First-principles data

1. SrIn6Sn4 in P-6m2: DFT-r2SCAN imaginary part of the dielectric constant due to interband transitions at 0.5 eV 129, imaginary part of the dielectric constant due to interband transitions at 0.75 eV 104, imaginary part of the dielectric constant due to interband transitions at 1 eV 61, imaginary part of the dielectric constant due to interband transitions at 1.25 eV 53, imaginary part of the dielectric constant due to interband transitions at 1.5 eV 42, imaginary part of the dielectric constant due to interband transitions at 2 eV 25
2. SrAg2InS4 in I-42m: DFT-r2SCAN imaginary part of the dielectric constant due to interband transitions at 0.5 eV 0.36, imaginary part of the dielectric constant due to interband transitions at 0.75 eV 1.6, imaginary part of the dielectric constant due to interband transitions at 1 eV 1.2, imaginary part of the dielectric constant due to interband transitions at 1.25 eV 0.58, imaginary part of the dielectric constant due to interband transitions at 1.5 eV 0.97, imaginary part of the dielectric constant due to interband transitions at 2 eV 1.0